Calculations on a F$_{\mathrm{O}}$ center (site 2 of 8) in Ga$_3$AlSiO$_8$ [Cm] (1 of 16 replaced) with PBEsol yield an energy of substitution of 1.6 eV.
Calculations on a Zn$_{\mathrm{Co}}$ center (14-fold site) in Ru-Co-Ni-Al compound RuCo$_2$Ni$_2$Al$_5$ [Cm] (1 of 6 replaced) with HSE06 (remark: doubtful) yield an energy of substitution of 1.5 eV.
With SevenNet-0 (machine-learned potential), we obtain for the Sr-Co-Ga compound SrCo$_2$Ga$_2$ [I4/mmm] a bulk modulus B$_0$ of 75 GPa.
Calculations on a thin (010)-oriented layer of Ga (slab thickness of about 12 Å) with PBEsol yield a work function φ of 4.3 eV.
Calculations on a Fe$_{\mathrm{Cu}}$ center in Ru-Ni-Cu compound Ru$_2$NiCu [P4/mmm] (1 of 9 replaced) with r2SCAN (remark: doubtful: the cells may be in different spin or electronic states, so their differences needn't come from the stated change) yield an energy of substitution of -0.6 eV.
Calculations on a W$_{\mathrm{Ti}}$[0] center in Ti-Ta-W compound TiTa$_2$W$_5$ [I4/mmm] (32-atom simulation cell) with SG4 yield an average DOS within approximately ±0.4 eV of the Fermi level of 0.736 states/eV per atom.
Calculations on the Y-Ir-Pd compound Y$_4$Ir$_2$Pd [R-3m] with r2SCAN+SOC yield an average DOS within approximately ±0.4 eV of the Fermi level of 0.487 states/eV per atom.
Calculations on a thin (110)-oriented layer of Ti-Ta-W-Al compound TiTaWAl (approximately 12 Å thick, with Cu on the outermost Al sites) with WC yield a work function φ of 4.2 eV.
Calculations on a V$_{\mathrm{Rb}}$[0] center in Rb$_2$KOCl [Cmcm] (30 atoms per supercell, pure elements as reference) with r2SCAN yield a defect formation energy of 2.1 eV.
Calculations on a (010)-oriented BaTeI surface [Immm] (thickness t = 16.2 Å) with HSE06 yield a VBM depth below vacuum of 5.2 eV.
Calculations on a Tl$_{\mathrm{Hg}}$ center in HgZn$_2$S$_2$Se [P3m1] (1 of 4 replaced) with RS-DDH (remark: doubtful) yield a total spin magnetic moment of the cell of 0.500 Bohr magnetons and a maximum spin magnetic moment on a single atom of 0.124 Bohr magnetons.
Calculations on the Fe-Pd-Cu compound FePd$_3$Cu [Cmcm] with r2SCAN yield a formation energy from the elements of -0.2 eV per atom.
Calculations on a V$_{\mathrm{Ge}}$[0] center (next to 6 Ge, 2 Nb, 3 Si and 3 Ti) in TiSiNbGe$_3$ [C2] (36-atom simulation cell) with HSE12s yield an average DOS within approximately ±0.4 eV of the Fermi level of 0.281 states/eV per atom.
Calculations on a (100)-oriented Cd$_4$HgS$_4$Se surface [Imm2] (thickness t = 8.3 Å) with PBEsol yield a VBM depth below vacuum of 5.7 eV.
Calculations on the (001) surface of yttrium iridium oxide YIrO$_4$ [P2$_1$/c] (thickness t = 3.6 Å) with PBEsol yield a surface energy σ of 1.2 J/m².
Calculations on a V$_{\mathrm{Br}}$[0] center (next to 2 Ca and 1 Hg) in calcium mercury bromide Ca$_2$HgBr$_6$ [C2/m] (27-atom simulation cell) with SOGGA yield a calculated widest band gap in the vicinity of the Fermi level of 1.099 eV.
Calculations on VCrCl$_4$I$_2$ [C2/m] with r2SCAN+rVV10 (remark: not the ground state; doubtful: the cell and its end members may not have kept one structure) yield a mixing energy relative to VCl$_2$I and CrCl$_2$I in the Cmcm structure of 9.306 meV/atom.
Calculations on a V$_{\mathrm{Zn}}$[0] center in Ca-Zn-Sn compound CaZnSn [F-43m] (24 atoms per supercell, pure elements as reference) with SevenNet-0 (machine-learned potential) yield a defect formation energy of 0.5 eV.
With r2SCAN, we obtain for an Ag$_{\mathrm{Cu}}$ center in Ba-Ir-Cu compound Ba$_2$IrCu [R3m] (1 of 7 replaced) an energy of substitution of 0.2 eV.
With MS-B86bl, we obtain for a V$_{\mathrm{Tl}}$[0] center in thallium gallium fluoride TlGaF$_6$ [R-3] (32 atoms per supercell, pure elements as reference) (remark: doubtful: it includes the strain energy of another functional's geometry) a defect formation energy of 10.2 eV.
With HSE06, we obtain for the (001) surface of strontium titanium fluoride SrTiF$_6$ [Fm-3m] (thickness t = 12.8 Å) a surface energy σ of 0.3 J/m².
Calculations on SnPt$_2$STe$_5$ [Cm] with optB88-vdW yield an average DOS within approximately ±0.4 eV of the Fermi level of 0.311 states/eV per atom.
With HISS, we obtain for an O$_{\mathrm{N}}$ center (next to 1 Nb, 3 Ta and 2 V) in tantalum niobium vanadium nitride Ta$_2$NbVN$_4$ [Pmm2] (1 of 16 replaced) an average DOS within approximately ±0.4 eV of the Fermi level of 0.096 states/eV per atom.
Calculations on Bi$_2$Sb$_2$S$_2$Te$_3$Se [Cm] with rev-vdW-DF2 yield a density ρ of 6.573 g/cm^3, a mean nearest-neighbor separation of 2.845 angstrom, a lattice parameter a of 19.82 angstrom, a unit cell dimension b of 4.202 angstrom, a c-axis lattice parameter of 7.266 angstrom and an angle β between the conventional lattice vectors a and c of 97.53 degrees.